crystal, functional, remark, E_segr vs the solute in its ground-state site in bulk Ru (<0 = bound) [eV]
B diffusion along the Σ13 (31-40)[0001] symmetric tilt grain boundary in hcp Ru, DFT-PBEsol, the same calculation in r2SCAN missed its lab check, -1.96